Simulation summary

Compound	Functional	Remark	d(N–H) in the adsorbate [angstrom]
Mo(HCl)(NH<sub>2</sub>)Cl<sub>2</sub> on β-Mo<sub>2</sub>N(001) with both Mo and N atoms in the terminating layer	rev-vdW-DF2	some starts fell apart, so it may be short-lived	1.03